Crystal  Case  Method  Newly formed C–H bond distance in the product state [Å]
α-cristobalite SiO2(101) slab terminated by 4.9 single Si–OH groups per nm² of surface  etch step (*CH2)SiF(CH3)2 + H2O(g) → *CH3 + SiF(CH3)2(OH)(g) (H2O breaking the last Si-C back bond), cell area 1.63 nm²  r²SCAN+rVV10  1.09